[BLYP] BaCuO2 in P4/mmm: ΔHf = -1.8 eV per atom
[DFT (PBEsol)] W3Mn in Fm-3m: ΔHf = 0.1 eV per atom
[hybrid DFT (HSE06)] Y2ScCu in P4mm: ΔHf = -0.1 eV per atom
[DFT (LDA)] CaCsSCl in R3m: ΔHf = -2.1 eV per atom
[DFT (PBEsol)] ordered YAs0.75Sb0.25 in Cmmm: ΔHf = -1.5 eV per atom
[LAK] TiMo2AlC2 MAX phase (remark: doubtful: it includes the strain energy of another functional's geometry): ΔHf = -0.5 eV per atom
[MS1] BaSrAg4Ge2Si2 in Amm2 (remark: doubtful: it includes the strain energy of another functional's geometry): ΔHf = -0.3 eV per atom
[PET-OMat-S (machine-learned potential)] Sr2YScPt4Zn2 in C222: ΔHf = -0.9 eV per atom
[hybrid DFT (HSE06)] Sn3Ge2Si3 in Cm: ΔHf = 0.1 eV per atom
[r2SCAN+SOC] Rh3Pd3Zn3InGa2 in Cmm2: ΔHf = -0.6 eV per atom
[DFT (r2SCAN)] Pt2Cu3 in C2/m: ΔHf = -0.1 eV per atom
[DFT (PBEsol)] LiAlSnPbO6 in R3: ΔHf = -1.9 eV per atom
[optB86b-vdW] Cd2HgZn3Te6 in P3m1: ΔHf = -0.3 eV per atom
[SevenNet-l3i5 (machine-learned potential)] YLu3Co4 in Cm (remark: doubtful: it relaxed to a cell whose proportions differ from the given one's by over 8%): ΔHf = -0.3 eV per atom
[DFT (r2SCAN)] ZrTiNbN3 in Imm2: ΔHf = -1.7 eV per atom
[hybrid DFT (HSE06)] MoNb3C2N2 in P3m1: ΔHf = -0.7 eV per atom